First-principles data

## ordered Cd$_{0.8}$Zn$_{0.2}$Te (space group Cm), (010) slab, 9.0 Å film
N12 results
ionization energy: 5.04 eV

## stibnite Sb$_2$S$_3$
r2SCANh results
calculated widest gap near the Fermi level: 1.851 eV
calculated gap between filled and empty levels: 1.851 eV
expt.: band gap 1.72 eV (orthorhombic, 298 K, direct)

## Sn3Ge2 (space group I-4m2), neutral Ge-on-Sn antisite (site 2 of 3), 30-atom cell
DFT (LDA) results
density of states within about 0.4 eV of the Fermi level: 0.093 states/eV per atom

## CrScNa$_2$Se$_4$ (space group P2/m)
SOGGA11 results
largest spin moment on one atom: 2.929 μB